Simulation summary

Experiment gives HfO2 (phase not stated) an electron affinity of 2.5 eV. According to LDA, the (010) surface of HfO2 in P21212 (5.1 Å film) has an electron affinity (EA) of 2.17 eV. At the LDA level, InGa2Al2As5 in Cm, #8 shows a directionally averaged hole effective mass (harmonic mean) of 0.127 m0.